Crystal; Symmetry; System; Theory; Remark; Result
GdPdBi; F-43m; interstitial H; r²SCAN; may include the filling of a band; binding energy (BE) of one additional H atom -1.00 eV
Ti3RhN; Cmcm; interstitial H; r²SCAN; -; "binding energy (BE) of one additional H atom 0.49 eV; lattice volume expansion due to a single hydrogen interstitial 1.2 Å3; change in total magnetic moment of the cell on adding one H atom 0.00 Bohr magnetons"
L12 ScAl3; Pm-3m; interstitial H; r²SCAN; -; "binding energy (BE) of one additional H atom -0.74 eV; lattice volume expansion due to a single hydrogen interstitial 2.6 Å3; change in total magnetic moment of the cell on adding one H atom 0.00 Bohr magnetons"
Ni6SiB2; Immm, orthorhombic; H_i defect; r²SCAN; -; "binding energy (BE) of one additional H atom -0.20 eV; lattice volume expansion due to a single hydrogen interstitial 2.0 Å3; change in total magnetic moment of the cell on adding one H atom 0.00 Bohr magnetons"
Mn-Ni compound MnNi4; I4/m, tetragonal; H_i defect; r²SCAN; -; "binding energy (BE) of one additional H atom -0.13 eV; lattice volume expansion due to a single hydrogen interstitial 2.2 Å3; change in total magnetic moment of the cell on adding one H atom -0.32 Bohr magnetons; total moment difference M_tot(host) − M_tot(host + one H atom) 0.32 Bohr magnetons"
scandium rhodium telluride (Sc2Rh5Te); Pbam, orthorhombic; H_i defect; r²SCAN; -; "binding energy (BE) of one additional H atom 0.09 eV; lattice volume expansion due to a single hydrogen interstitial 3.9 Å3; change in total magnetic moment of the cell on adding one H atom 0.00 Bohr magnetons"
Mg-Cu compound MgCu5; F-43m, cubic; H_i defect; r²SCAN; -; "binding energy (BE) of one additional H atom -0.26 eV; lattice volume expansion due to a single hydrogen interstitial 3.1 Å3; change in total magnetic moment of the cell on adding one H atom 0.00 Bohr magnetons"
vanadium boride (V3B2); P4/mbm, tetragonal; H_i defect; r²SCAN; -; "binding energy (BE) of one additional H atom 0.08 eV; lattice volume expansion due to a single hydrogen interstitial 2.3 Å3; change in total magnetic moment of the cell on adding one H atom 0.00 Bohr magnetons"
mercury cadmium telluride (Hg3CdTe4); P-43m, cubic; H_i defect; r2SCAN+rVV10; -; "binding energy (BE) of one additional H atom -1.48 eV; lattice volume expansion due to a single hydrogen interstitial 26.4 Å3; change in total magnetic moment of the cell on adding one H atom 0.00 Bohr magnetons"
orthorhombic BeSiN2; -; H_i defect; r²SCAN; -; "binding energy (BE) of one additional H atom -3.56 eV; lattice volume expansion due to a single hydrogen interstitial 2.5 Å3; change in total magnetic moment of the cell on adding one H atom 1 Bohr magnetons"
CdBeTe2; Pna21; interstitial H; r2SCAN+rVV10; may include the filling of a band; binding energy (BE) of one additional H atom -1.84 eV
Co-Ni compound Co7Ni3; Amm2, orthorhombic; H_i defect; r²SCAN; -; "binding energy (BE) of one additional H atom -0.27 eV; lattice volume expansion due to a single hydrogen interstitial 2.0 Å3"
V-Al compound VAl5; P6_322, hexagonal; H_i defect; r²SCAN; -; "binding energy (BE) of one additional H atom -0.24 eV; lattice volume expansion due to a single hydrogen interstitial 0.1 Å3; change in total magnetic moment of the cell on adding one H atom 0.32 Bohr magnetons"
nickel rhodium arsenide (NiRhAs); P4mm, tetragonal; H_i defect; r²SCAN; -; "binding energy (BE) of one additional H atom -0.01 eV; lattice volume expansion due to a single hydrogen interstitial 3.5 Å3; change in total magnetic moment of the cell on adding one H atom -0.86 Bohr magnetons"
yttrium zirconium nitride (Y5ZrN6); C2/m, monoclinic; H_i defect; r²SCAN; -; "binding energy (BE) of one additional H atom -0.68 eV; lattice volume expansion due to a single hydrogen interstitial 4.0 Å3; change in total magnetic moment of the cell on adding one H atom 0.00 Bohr magnetons"
DyPdGa; Pnma; interstitial H; r²SCAN; 4f moments left out; "binding energy (BE) of one additional H atom 0.17 eV; lattice volume expansion due to a single hydrogen interstitial 2.5 Å3; change in total magnetic moment of the cell on adding one H atom 0.00 Bohr magnetons"
MgZn2Te3; Cc; interstitial H; r2SCAN+rVV10; -; "binding energy (BE) of one additional H atom -1.84 eV; lattice volume expansion due to a single hydrogen interstitial 1.7 Å3; change in total magnetic moment of the cell on adding one H atom 1 Bohr magnetons"
niobium phosphide (NbP); I4_1md, tetragonal; H_i defect; r²SCAN; -; "binding energy (BE) of one additional H atom 0.10 eV; lattice volume expansion due to a single hydrogen interstitial 1.7 Å3; change in total magnetic moment of the cell on adding one H atom 0.00 Bohr magnetons"
Y-Rh-Al compound Y2Rh3Al9; Cmcm, orthorhombic; H_i defect; r²SCAN; -; "binding energy (BE) of one additional H atom 0.38 eV; lattice volume expansion due to a single hydrogen interstitial 0.8 Å3; change in total magnetic moment of the cell on adding one H atom 0.00 Bohr magnetons"
Zr5C3N2; R-3m, rhombohedral; H_i defect; r²SCAN; -; "binding energy (BE) of one additional H atom -1.06 eV; lattice volume expansion due to a single hydrogen interstitial 2.3 Å3; change in total magnetic moment of the cell on adding one H atom 0.00 Bohr magnetons"
Fe-Ga compound FeGa4; Im-3m, cubic; H_i defect; r²SCAN; -; "binding energy (BE) of one additional H atom -0.70 eV; lattice volume expansion due to a single hydrogen interstitial 3.3 Å3; change in total magnetic moment of the cell on adding one H atom 0.92 Bohr magnetons"
Pd-In compound Pd7In; I4/mmm, tetragonal; H_i defect; r²SCAN; -; "binding energy (BE) of one additional H atom 0.23 eV; lattice volume expansion due to a single hydrogen interstitial 2.6 Å3; change in total magnetic moment of the cell on adding one H atom 0.00 Bohr magnetons"
Tb-Pd-Al compound Tb2Pd3Al9; Cmcm, orthorhombic; H_i defect; r²SCAN; 4f moments left out; "binding energy (BE) of one additional H atom -0.42 eV; lattice volume expansion due to a single hydrogen interstitial 2.3 Å3; change in total magnetic moment of the cell on adding one H atom 0.00 Bohr magnetons"
Heusler ScPd2Ga; -; H_i defect; r²SCAN; -; "binding energy (BE) of one additional H atom -0.35 eV; lattice volume expansion due to a single hydrogen interstitial 4.7 Å3; change in total magnetic moment of the cell on adding one H atom 0.00 Bohr magnetons"
barium platinum silicide (BaPtSi2); Pmmn, orthorhombic; H_i defect; r²SCAN; -; "binding energy (BE) of one additional H atom 0.30 eV; lattice volume expansion due to a single hydrogen interstitial 1.5 Å3; change in total magnetic moment of the cell on adding one H atom 0.00 Bohr magnetons"
uranium zirconium nitride (UZr3N4); P2/c, monoclinic; H_i defect; r²SCAN; -; "binding energy (BE) of one additional H atom -0.86 eV; lattice volume expansion due to a single hydrogen interstitial 3.6 Å3; change in total magnetic moment of the cell on adding one H atom 0.08 Bohr magnetons"
La2Ni2Zn; Immm; interstitial H; BEEF-vdW; -; "binding energy (BE) of one additional H atom 0.31 eV; lattice volume expansion due to a single hydrogen interstitial 4.7 Å3; change in total magnetic moment of the cell on adding one H atom 0.00 Bohr magnetons"
Mg14AlBi; P-6m2; interstitial H; r²SCAN; sensitive to the k-mesh; binding energy (BE) of one additional H atom -0.04 eV
Lu-Ag compound LuAg4; I4/m, tetragonal; H_i defect; r²SCAN; in a cell of 10 atoms; "binding energy (BE) of one additional H atom -0.17 eV; lattice volume expansion due to a single hydrogen interstitial 2.7 Å3"
fluorite-type CoSi2; Fm-3m; interstitial H; r²SCAN; -; "binding energy (BE) of one additional H atom -0.88 eV; lattice volume expansion due to a single hydrogen interstitial 2.8 Å3; change in total magnetic moment of the cell on adding one H atom 0.00 Bohr magnetons"
Zr5O2N; C2/c, monoclinic; H_i defect; r²SCAN; -; "binding energy (BE) of one additional H atom 0.66 eV; lattice volume expansion due to a single hydrogen interstitial 2.0 Å3; change in total magnetic moment of the cell on adding one H atom 0.00 Bohr magnetons"
Ca-La-Ni compound CaLa12Ni6; Im-3, cubic; H_i defect; r²SCAN; -; "binding energy (BE) of one additional H atom 1.00 eV; lattice volume expansion due to a single hydrogen interstitial 8.2 Å3; change in total magnetic moment of the cell on adding one H atom -2.9 Bohr magnetons"